c-hafnium(IV) oxide / SevenNet-0 (machine-learned potential) / total-energy difference E − E_Pca21 60.11 meV per atom